First-principles data

compound; symmetry; theory; result
Rb6Si10O23; #189; DFT (r2SCAN); theoretical minimum direct band gap 4.90 eV
intermetallic Ba4IrGa; #15; DFT (r2SCAN); "saturation magnetic polarisation Js 0.001 T; spin polarization at the Fermi level -61 %"